[r2SCAN] (100)-oriented GaLa3 surface in Pm-3m, cubic, terminated by 2 La, with LaGa beneath: electron work function = 2.9 eV
[r2SCAN+rVV10] (112)-oriented ordered Mg0.5Cd0.5Se surface in P-4m2, tetragonal, MgCdSe2-terminated, with MgCdSe2 beneath, from the bulk band edges: electron affinity = 4.2 eV
[r2SCAN+rVV10] (110)-oriented AgAlSTe surface in Cc, monoclinic, S-terminated, with Al beneath and, on the other side, Ag-terminated, with Te beneath: surface energy averaged over both terminations = 0.52 J/m2, offset of occupied surface levels above the VB edge = 0.14 eV, isotropic part of the mean tensile surface stress = 0.0 N/m
[r2SCAN with HSE06 band edges] SrSiO3 in P-1, Li on Sr's site, site 2i at 0.41 0.77 0.35, in the growth that favours it most (remark: further charges may be stable): ΔE_f(q = 0) with the Fermi energy at the VBM = 1.97 eV, ΔE_f(q = -1) with the Fermi energy at the VBM = 3.58 eV
[r2SCAN+U+rVV10] Br8Ge3Mn in R-3m, rhombohedral: calculated monolayer bandgap E_g = 2.85 eV, calculated monolayer direct band gap = 2.96 eV
[r2SCAN+rVV10] P6Sb4Se18 in P21/c, monoclinic: electron affinity E_EA of the free-standing monolayer = 3.94 eV, layer thickness z_max − z_min from atomic coordinates = 11.14 Å, interlayer distance in the bulk crystal = 10.48 Å, min. interlayer contact length = 3.43 Å
[r2SCAN] Ti in P6/mmm, (0001) surface, ending in Ti over 2 Ti and, on the other side, ending in 2 Ti over Ti: surface energy averaged over both terminations = 2.38 J/m2, isotropic part of the mean tensile surface stress = 1.7 N/m; vs experiment: Ti (phase not stated): mean surface energy = 1.7 J/m² (high temperature, printed temperature unit doubtful)
[HSE06] wurtzite GaN, Ga-site Si adjacent to Ga-site Fe: net magnetic moment of the defect with charge +1 = 5 μB, net magnetic moment of the defect with charge 0 = 4 μB
[r2SCAN with HSE06 band edges] Al4Ba3O9 in P-1, triclinic, missing O atom, atomic position 2i: 0.04, 0.79, 0.37 (remark: further charges may be stable): zero-phonon transition energy for hole capture by the q = +1 defect = 3.30 eV, relaxation energy E_rel (hole capture, initial charge +1) = 2.37 eV, avg. phonon energy (h⁺ capture at q = +1) = 40 meV, lower-bound Huang-Rhys factor for capture of a hole by the defect with charge +1 = 58.7, classical activation barrier to radiationless hole capture at a centre of charge +1 = 0.09 eV, E_em (radiative h⁺ capture, initial charge +1) = 0.93 eV
[HSE06] (001)-oriented scheelite LuNbO4 surface, terminated by 2 O, with LuNb beneath, from the bulk band edges: electron affinity = 3.2 eV
[r2SCAN+rVV10 with HSE06 band edges] AgCu2NbSe4 in P-42m, tetragonal, Nb-on-Cu antisite defect: unpaired electron number in the q = +2 state = 0.00, unpaired electron number in the q = +1 state = 1, unpaired electron number in the q = -1 state = 1
[r2SCAN] Mn5Si2.25Ge0.75 in P63/mcm, random alloy: cell volume per atom = 13 Å3/atom
[r2SCAN with HSE06 band edges] As2O7Zn2 in C2/c, monoclinic, Zn-site Li, crystallographic site 8f, atomic coordinates (0.18, 0.31, 0.71) (remark: further charges may be stable): ZPL of the conduction-band-to-defect transition (initial charge state 0) = 2.94 eV, structural relaxation energy after a defect of charge 0 captures an electron = 1.27 eV, average phonon energy for electron capture in charge state 0 = 69 meV, lower limit of the Huang-Rhys parameter for electron capture at q = 0 = 18.5, classical barrier for nonradiative electron capture in the 0 charge state = 0.55 eV, peak emission energy E_em for electron capture at charge 0 (if radiative) = 1.67 eV
[r2SCAN] (210)-oriented AgCaSb surface in Pnma, orthorhombic, Sb-terminated, with Ca beneath: out-of-plane displacement of outer antimony atoms (positive away from the slab centre) = 0.13 Å
[r2SCAN with HSE06 band edges] N3ScY2 in P-3m1, trigonal, N-site C, Wyckoff position 2d (1/3, 2/3, 0.85), most favorable growth conditions for the defect: defect formation energy at mid-gap = 1.02 eV
[r2SCAN] (100)-oriented Hf3O8Si surface in P-43m, cubic, terminated by 2 O, with HfSi beneath, from the bulk band edges: electron affinity = 3.2 eV
[r2SCAN] (101)-oriented HfPd4Sb4Ti2 surface in I-42m, tetragonal, terminated by half a layer of Sb, with Pd beneath: out-of-plane displacement of outer antimony atoms (positive away from the slab centre) = -0.21 Å
[r2SCAN+rVV10] (001)-oriented Bi5CaY4 surface in Immm, orthorhombic, CaBi-terminated, with Y beneath: electron work function = 4.4 eV
[r2SCAN with HSE06 band edges] M-HoO4Ta, O self-interstitial: zero-phonon transition energy for hole capture by the q = -1 defect = 2.90 eV, relaxation energy E_rel (hole capture, initial charge -1) = 2.05 eV, avg. phonon energy (h⁺ capture at q = -1) = 29 meV, lower-bound Huang-Rhys factor for capture of a hole by the defect with charge -1 = 70.9, classical activation barrier to radiationless hole capture at a centre of charge -1 = 0.09 eV, E_em (radiative h⁺ capture, initial charge -1) = 0.85 eV
[r2SCAN] tetrarooseveltite (AsBiO4), (001) surface, terminated by 2 O, with BiAs beneath, from the bulk band edges: VBM depth below vacuum = 7.8 eV
[r2SCAN+rVV10] Zn0.067Ge0.933Te in R3m, rhombohedral, configurationally random alloy: mean Ge–Te NN distance = 2.81 Å, mean Zn–Te NN distance = 2.62 Å
[HSE06] β-Ga2O3, Ga-site Hf adjacent to Ga-site Al: association energy for (Al_Ga–Hf_Ga)⁺¹ from Al_Ga⁰ + Hf_Ga⁺¹ (> 0 is attractive) = 0.03 eV
[r2SCAN+rVV10] (10-11)-oriented Cl9Cs3Nb2 surface in P63/mmc, hexagonal, Cl-terminated, with Cs beneath: offset of occupied surface levels above the VB edge = 0.28 eV, unoccupied surface-state depth (E_c − E_ss) = 0.23 eV, mean tensile surface stress (τ_11 + τ_22)/2 = 0.0 N/m
[r2SCAN] (10-11)-oriented zeta-Cu10Sn3 surface in P63/m, hexagonal, terminated by 2 Cu, with Cu beneath: electron work function = 4.4 eV
[r2SCAN+rVV10] HfSe3 in Cmcm, orthorhombic: monolayer IP = 5.60 eV, electron affinity E_EA of the free-standing monolayer = 4.87 eV, layer thickness z_max − z_min from atomic coordinates = 6.16 Å, interlayer distance in the bulk crystal = 9.54 Å, min. interlayer contact length = 3.86 Å
[r2SCAN] Ti5Ga4 in P63/mcm, neutral Ti vacancy, site 6g at 0.28 0 0.25, Ti-rich: formation energy before geometry optimization = 2.63 eV, ΔM_net = -2.9 μB
[HSE06] rhombohedral AlBiO3, Bi-on-Al antisite defect (remark: further charges may be stable): ε(+2/0) − E_v = 2.22 eV, E_c − ε(+2/0) = 1.92 eV
[r2SCAN+rVV10] (10-10)-oriented SSr3Te2 surface in P-3m1, trigonal, terminated by Sr (out of SrTe), with Te (out of SrTe) and SrS beneath: surface energy σ = 0.9 J/m2
[r2SCAN] (103)-oriented GeHfV surface in I4/mmm, tetragonal, Ge-terminated, with Hf beneath: electron work function = 4.4 eV
[r2SCAN with HSE06 band edges] ordered Sc2Se0.5S2.5 in C2/m, monoclinic, Sc self-interstitial (remark: further charges may be stable; Its formation energy is below zero at every Fermi level, so either the crystal takes up this defect in bulk, or a competing phase that would limit it isn't listed): ε(+3/+2) − E_v = 0.83 eV, E_c − ε(+3/+2) = 0.16 eV, ε(+2/+1) − E_v = 0.92 eV, E_c − ε(+2/+1) = 0.07 eV, ε(+1/0) − E_v = 0.97 eV, E_c − ε(+1/0) = 0.02 eV
[r2SCAN+U] In1.5Ti0.5O3 in C2/c, monoclinic, configurationally random alloy: cell volume per atom = 12 Å3/atom
[r2SCAN] pekovite (B2O8Si2Sr): E above hull = 0.0 meV per atom, atomisation energy per atom = 6.56 eV atom⁻¹, ρ = 3.37 g/cm^3